lithium hexafluorostannate (space group P4₂/mnm, #136), (001) surface plane, d_slab = 18.4 Å
functional: DFT (r2SCAN)
conduction band minimum below the vacuum level: 2.92 eV

RuCaC (space group P4/nmm, #129)
functional: DFT (PBEsol)
remark: doubtful
elastic tensor component C11: 168.8 GPa
elastic tensor component C12: 61.73 GPa
VRH Poisson's ratio: 0.223

PdZrBa₂O₆ (space group Fm3̄m, #225), vanadium-for-zirconium substitution, on 1 of 4 sublattice sites
functional: SCAN+rVV10
remark: doubtful
total spin magnetic moment of the cell: 0.407 μ_B
highest spin magnetic moment among all atomic sites: 0.121 μ_B

hexagonal BaTiO3 (space group P63/mmc)
functional: hybrid DFT (HSE06)
calculated maximum gap around the Fermi energy: 3.364 eV
calculated energy gap between occupied and unoccupied states: 3.364 eV
lab value: BaTiO3 (P4mm): band gap 3.2 eV (undoped)

disilicon carbide (space group I4₁/amd, #141), nitrogen-for-carbon substitution (N(C)), on 1 of 10 sublattice sites
functional: LDA+SOC
substitutional energy: -0.33 eV

Bi₂Ba₅O₂ (space group C2/m, #12), (110) surface plane, d_slab = 10.3 Å
functional: MS0
conduction band minimum below the vacuum level: 2.55 eV

Sn₃Nb₄ (space group I4/mmm, #139), (101) surface plane, d_slab = 3.5 Å
functional: hybrid DFT (HSE06)
remark: doubtful: it includes the strain energy of another functional's geometry
surface formation energy: 1.77 J/m2

Zr₂Mg (space group C2/m, #12), (101̄1) surface plane, d_slab = 8.2 Å
functional: r2SCAN+SOC
work function: 3.80 eV